First-principles data

crystal, space group, method, ε1 at 633 nm, ε2 at 633 nm
MgPd2Zn2, P4/mbm, r2SCAN, -7.7, 8.9